Simulation summary

Sc6Al2O (space group Fm-3m), (110) surface, ending in 4 Sc over Sc2Al2O | r²SCAN | work function: 3.1 eV
Ca5Sb3 (space group P63/mcm), (10-10) surface, ending in Ca over Ca and Sb | r2SCAN+rVV10 | work function: 2.6 eV
Fe3Ni2 (space group Immm), (001) facet, Fe-terminated, with Ni, Fe and Ni beneath | r²SCAN | work function: 3.9 eV
TmNi4In (space group F-43m), (110) facet, terminated by 2 Ni, with TmNi2In beneath | r²SCAN | work function: 4.1 eV
NiGa5 (space group I4/mcm), (101) facet, terminated by half a layer of Ga, with Ga, Ni, Ga, 3 Ga and Ga beneath | r²SCAN | work function: 4.4 eV
β1-Cu3Al (space group Fm-3m), (100) facet, CuAl-terminated, with 2 Cu beneath | r²SCAN | work function: 4.1 eV
stannite Cu2CdSnTe4, (110) facet, CdSnTe2-terminated, with Cu2Te2 beneath | r2SCAN+rVV10 | work function: 5.1 eV
Ti3Mn2RuSi3 (space group Amm2), (011) surface, ending in Mn over Si | r²SCAN | work function: 4.2 eV
Fe2MnSi (space group Fm-3m), (111) surface, ending in Mn over Fe | r²SCAN | work function: 3.4 eV
Ba4O3 (space group R-3m), (01-15) facet, Ba-terminated, with O beneath | r2SCAN+rVV10 | work function: 2.6 eV
SrZr4Se8 (space group R-3m), (01-12) surface, ending in 2 Se over SrZr2 | r2SCAN+rVV10 | work function: 3.9 eV
CrPd5As (space group P4/mmm), (001) surface, ending in 2 Pd over CrPd | r²SCAN | work function: 4.9 eV
Ca10Si6F (space group I-42m), (101) facet, terminated by half a layer of SiF, with Ca beneath | r²SCAN | work function: 3.2 eV
Ta2V3Si (space group P6_3/mmc), (11-20) facet, terminated by half a layer of V, with Ta2VSi beneath | r²SCAN | work function: 3.7 eV
SrRuO3 (space group Cm), (20-1) surface, ending in SrO over 2 O | r²SCAN | work function: 3.8 eV; vs measured: SrRuO3 (perovskite, Pnma): work function = 5.2 eV
Ca2InGaN2 (space group P4mm), (001) surface, ending in Ca over N and Ga | r²SCAN | work function: 1.9 eV
Zr2Co12P7 (space group P-6), (12-31) facet, P-terminated, with CoP beneath | r²SCAN | work function: 4.5 eV
Sr3CaCu4O8 (space group Pmmm), (001) facet, CuO-terminated, with SrO, CuO and CaO beneath | r²SCAN | work function: 5.9 eV
Zr3Ru3Ge2Si (space group P-62m), (0001) facet, Ru3Ge2-terminated, with Zr3Si beneath | r²SCAN | work function: 4.8 eV
Co2CrGa Heusler alloy, (111) facet, Co-terminated, with Ga beneath | r²SCAN | work function: 3.6 eV
TiTa2AlC2 (space group P63/mmc), (10-11) surface, ending in Al (out of AlC) over Ta, Ta, C (out of AlC), Ti, C, AlC and Ta | r²SCAN | work function: 4.2 eV
HfNb2C2 (space group Immm), (011) facet, Nb-terminated, with C beneath | r²SCAN | work function: 3.5 eV
La4GeAsSe2 (space group P2/m), (001) surface, ending in half a plane of AsSe over 2 La | r2SCAN+rVV10 | work function: 4.3 eV
Tm2Cu2In (space group P4/mbm), (100) facet, Tm-terminated, with Cu beneath | r²SCAN | work function: 3.3 eV
Mg2InN (space group P63/mmc), (10-11) surface, ending in Mg over N | r²SCAN | work function: 3.1 eV
koutekite (Cu5As2), (010) facet, Cu-terminated, with As beneath | r²SCAN | work function: 4.9 eV
SrV4O8 (space group C2/m), (11-2) facet, terminated by 2 O, with 2 V beneath | r²SCAN | work function: 3.9 eV
CeNiAl4 (space group Cmcm), (010) facet, terminated by 0.5 Al (out of 2 Al), with Al beneath | r²SCAN | work function: 3.6 eV
BaAg2VSe3S (space group P1), (01-1) facet, Ba-terminated, with Se beneath | r2SCAN+rVV10 | work function: 2.3 eV
LaPdSb (space group P6_3/mmc), (10-12) facet, PdSb-terminated, with 2 La beneath | r2SCAN+rVV10 | work function: 3.3 eV
CaCr2Al20 (space group Fd-3m), (110) facet, CaCrAl5-terminated, with 5 Al beneath | r²SCAN | work function: 4.0 eV
DyAl3 (space group R-3m), (01-12) facet, Al-terminated, with Dy beneath | r²SCAN | work function: 3.9 eV